DFT results

Y2Ag (No. 189), at 1 GPa; LAK; DOS within ~0.2 eV of E_F: 0.624 states/eV per atom